Computed values

- monoclinic Cs2Ba3Cu2Sb2S10 (space group C2/m), F_S center, Wyckoff 8j, x = 0.17, y = 0.26, z = 0.23: r2SCAN+rVV10 with HSE06 band edges number of unpaired electrons (q = +1) 0.00, number of unpaired electrons (q = -1) 0.00, number of unpaired electrons (q = -2) 1, number of unpaired electrons (q = -3) 0.00
- monoclinic RbBaScSi3O9 (space group P21/c), V_Rb center: r2SCAN with HSE06 band edges (remark: further charges may be stable) number of unpaired electrons (q = 0) 1, number of unpaired electrons (q = -1) 0.00
- α-dibismuth tritelluride, Sn_Bi center: r2SCAN+rVV10 with HSE06 band edges (remark: further charges may be stable) number of unpaired electrons (q = 0) 1, number of unpaired electrons (q = -1) 0.00
- orthorhombic C6H4Ag2N8 (space group Pna21), V_H center, 4a site at (0.15, 0.78, 0.26): r2SCAN+rVV10 with HSE06 band edges number of unpaired electrons (q = +1) 0.00, number of unpaired electrons (q = 0) 1, number of unpaired electrons (q = -1) 0.00
- Sr2InNbO6 (space group P21/c), Li on Sr's site: r2SCAN with HSE06 band edges number of unpaired electrons (q = +1) 0.00, number of unpaired electrons (q = 0) 1, number of unpaired electrons (q = -1) 0.00
- rhombohedral barium zirconium borate (BaZr(BO3)2) (space group R-3), vanadium on the Zr site: r2SCAN with HSE06 band edges number of unpaired electrons (q = +1) 0.00, number of unpaired electrons (q = 0) 1, number of unpaired electrons (q = -1) 2, number of unpaired electrons (q = -2) 3
- B-diniobium pentoxide, C_O center, Wyckoff site 8f, x = 0.11, y = 0.45, z = 0.97: r2SCAN with HSE06 band edges (remark: further charges may be stable) number of unpaired electrons (q = +4) 0.00, number of unpaired electrons (q = +1) 1, number of unpaired electrons (q = -2) 0.00
- orthorhombic ZnSn2O5 (space group Cmcm), V_Zn center: r2SCAN with HSE06 band edges (remark: further charges may be stable) number of unpaired electrons (q = +2) 0.00, number of unpaired electrons (q = 0) 0.00, number of unpaired electrons (q = -1) 1, number of unpaired electrons (q = -2) 0.00